Simulation summary

Cs$_{2}$IrF$_{6}$ (No. 225) (+3% (111) biaxial strain, out-of-plane dimension fixed) was studied in r2SCAN meta-GGA, where its net magnetic moment equals 0.11 μB/atom.
Within HSE06 hybrid DFT, Pt$_{7}$Ni$_{5}$ (No. 25) (biaxial ε$_{∥}$ = -1%, (010) plane) is found to have a net magnetic moment of 0.61 μB/atom.
Within DFT (PBEsol), MnCoPtAl (No. 216) (biaxial ε$_{∥}$ = -1%, (110) plane) is found to have a net magnetic moment of 1.25 μB/atom.
Within WC, PuGa$_{2}$ (No. 191) is found to have a net magnetic moment of 1.86 μB/atom.
Within DFT (PBEsol), Co$_{2}$Pd$_{2}$Pt$_{3}$ (No. 44) is found to have a net magnetic moment of 0.81 μB/atom.
Within PBEsol+SOC, GdH$_{3}$ (No. 194) (biaxial ε$_{∥}$ = +1%, (0001) plane) is found to have a net magnetic moment of 1.74 μB/atom.
Within HSEsol, Co$_{2}$Pd$_{2}$Cu$_{3}$ (No. 44) is found to have a net magnetic moment of 0.71 μB/atom.
Within optB86b-vdW, BaCoC2O6 (R-3m) (spins ferromagnetic) is found to have a net magnetic moment of 0.30 μB/atom.
Experimentally, unstrained NiPt (disordered, Fm-3m) has a saturation moment per atom of 0.25 μB (disordered, vibrating sample magnetometer). NiPt (No. 10) (+3% uniaxial strain parallel to [001]) was studied in DFT (PBEsol), where its net magnetic moment equals 0.50 μB/atom.
CaEuFe$_{4}$Si$_{4}$ (No. 65) (-3% (010) biaxial strain, out-of-plane dimension fixed) was studied in DFT (PBEsol), where its net magnetic moment equals 0.93 μB/atom.
Within r2SCAN meta-GGA, Cu$_{2}$Mn$_{2}$TeO$_{6}$ (No. 12) (remark: not the ground state) is found to have a net magnetic moment of 0.73 μB/atom.
Co$_{3}$Pd$_{4}$Ni (No. 25) (+1% uniaxial strain parallel to [010]) was studied in HSE12s, where its net magnetic moment equals 1.15 μB/atom.
KNaMnCl$_{6}$ (No. 149) was studied in DFT (PBEsol), where its net magnetic moment equals 0.33 μB/atom.
SrCaFeGeO$_{6}$ (No. 129) was studied in r2SCAN meta-GGA, where its net magnetic moment equals 0.40 μB/atom.
ordered Ba$_{0.5}$Sr$_{0.5}$FeO$_{3}$ (No. 123) (+6.75% [001]/[100] shear strain) was studied in r2SCAN meta-GGA, where its net magnetic moment equals 0.78 μB/atom.
Within vdW-DF2, YCr4C4 (I4/m) (remark: doubtful) is found to have a net magnetic moment of 0.04 μB/atom.
Within r2SCAN meta-GGA, RbLiRhF$_{6}$ (No. 149) is found to have a net magnetic moment of 0.11 μB/atom.
Within DFT (PBEsol), TaRuPd$_{4}$ (No. 216) is found to have a net magnetic moment of 0.14 μB/atom.
Rb$_{2}$PuO$_{2}$Cl$_{4}$ (No. 12) (biaxial ε$_{∥}$ = +1.6%, (001) plane) was studied in HSE06 hybrid DFT, where its net magnetic moment equals 0.22 μB/atom.
KIn$_{2}$TiCl$_{6}$ (No. 146) (-2% uniaxial strain parallel to [1$\bar{1}$00]) was studied in DFT (PBEsol), where its net magnetic moment equals 0.10 μB/atom.
Measurements on unstrained Mn3Ge (D0_22, I4/mmm) find a saturation moment per atom of 0.23 μB (298 K, composition Mn3.4Ge). Within TM, Mn$_{3}$Ge (No. 221) (+3% axial strain along [001] at fixed cross-section) is found to have a net magnetic moment of 1.40 μB/atom.
Within r2SCAN meta-GGA, Zr$_{2}$TiAg$_{3}$ (No. 123) (with the lattice vectors of Zr$_{2}$TiZn$_{3}$) is found to have a net magnetic moment of 0.48 μB/atom.
Within BEEF-vdW, U$_{3}$RuRh$_{2}$Sn$_{3}$ (No. 174) (biaxial ε$_{∥}$ = +0.5%, (0001) plane) is found to have a net magnetic moment of 0.68 μB/atom.
Co$_{5}$Si (No. 65) (with the lattice vectors of Co$_{5}$Ge) was studied in BEEF-vdW, where its net magnetic moment equals 1.14 μB/atom.